Q: What does evGW@r2SCAN give for orthorhombic perovskite MgTiO₃ (space group Pnma, no. 62)?
A: The median energy of the optical transitions is 8.817 eV.

Task: estimate the GGA-PBEsol result for orthorhombic GaAl₅As₆ (space group Pmm2, no. 25) (at 2 GPa).
Answer: lattice constant a 3.984 Å, lattice constant b 11.95 Å, lattice constant c 5.618 Å, density 4.060 g/cm³, mean distance to the nearest neighbour 2.437 Å and shortest distance from Al to its first shell of neighbours 2.436 Å

Q: What does GGA-PBEsol give for rhombohedral Mg₂GdPt₉ (space group R-3m, no. 166) (on the lattice of Mg2GdNi9)?
A: The mean distance to the nearest neighbour is 2.455 Å and the mean distance from the Pt site to its first shell of neighbours is 2.409 Å.

Q: What does SCAN+rVV10 give for rhombohedral BaBi₂Sc₂O₇ (space group R32, no. 155)?
A: The theoretical band gap is 3.87 eV.

Q: What does r2SCAN+D3(BJ) give for monoclinic C₇H₄BrNS (space group P2₁, no. 4) (remark: doubtful)?
A: The hole mass (harmonic mean over directions) is 3.999 m_e.

Q: What does BEEF-vdW give for monoclinic Cr₅Al (space group C2/m, no. 12)?
A: The volume is 12.0 Å³/atom.

Q: What does PBEsol+DMFT give for tetragonal Sr₃Ru₂Se₇ (space group I4/mmm, no. 139)?
A: The largest lasting moment of a d shell in the paramagnet is 0.326 μB, the largest instantaneous moment of a d shell is 1.530 μB and the mass enhancement of the quasiparticles is 1.205.

Q: What does SCAN0 give for tetragonal ordered ZnS₀.₂₅Se₀.₅Te₀.₂₅ (space group I-42m, no. 121) (remark: doubtful: the cell isn't fully relaxed)?
A: The volume is 23.0 Å³/atom.

Q: What does GGA-PBEsol give for rhombohedral V₉Re₄ (space group R-3m, no. 166)?
A: The density of states within about 0.4 eV of the Fermi level is 1.134 states/eV per atom.

Q: What does HSE give for monoclinic Mg₂InAl₂ (space group P2/m, no. 10) (remark: doubtful)?
A: The density of states within about 0.2 eV of the Fermi level is 0.345 states/eV per atom.

Q: What does MS-B86bl give for tetragonal IrPt (space group I4₁/amd, no. 141)?
A: The energy of formation is 0.07 eV/atom.

Q: What does r²SCAN give for orthorhombic WAs₂ (space group Cmc2₁, no. 36) (-1.5% uniaxial strain along [001], other dimensions held)?
A: The density of states within about 0.2 eV of the Fermi level is 0.182 states/eV per atom, the energy relative to the unstrained cell is 3.462 meV/atom and the uniaxial stress, positive in tension is -4.270 GPa.